With r2SCAN meta-GGA, we obtain for Sc11Ir4In9 (Cmmm) a Sc 3d projected DOS at the Fermi level (states/eV per Sc atom) of 0.60, an Ir 5d projected DOS at the Fermi level (states/eV per Ir atom) of 0.24, an In 5s projected DOS at the Fermi level (states/eV per In atom) of 0.018 and an In 5p projected DOS at the Fermi level (states/eV per In atom) of 0.26.